DFT results

1. In2WO6 (C2/m), constrained to the Bi2WO6 lattice: DFT (r2SCAN) CBM effective mass 0.27 mₑ
2. V3Ru3Ga2 (R3m): hybrid DFT (HSE06) V/N 13.2 Å^3/atom
3. C4H8N2O4 (C2/m): HSE06+D3 (remark: doubtful) hole conductivity effective mass (directional harmonic mean) 5.856 mₑ
4. SnO2 (I4/m): DFT (PBEsol) CBM effective mass 0.30 mₑ [measured: SnO2 (rutile, P42/mnm): electron mass = 0.24 m_e]
5. Fe2Ni (Immm): DFT (r2SCAN) (remark: doubtful: it relaxed to a cell whose proportions differ from the given one's by over 8%) V/N 11.5 Å^3/atom
6. H2Hg2O3 (P-3m1): rev-vdW-DF2 crystal density 8.777 g cm⁻³, average nearest-neighbor distance 1.594 Å, cell length a 3.597 Å, cell length c 7.620 Å, ⟨dNN⟩ (Hg site, 6-fold coordination) 2.425 Å
7. CrPd9Ag2 (P4/mmm), collinear AFM, moments changing sign from one (110) plane to the next: DFT (PBEsol) V/N 14.7 Å^3/atom
8. TiCuB (P-3m1): DFT (PBEsol) V/N 11.3 Å^3/atom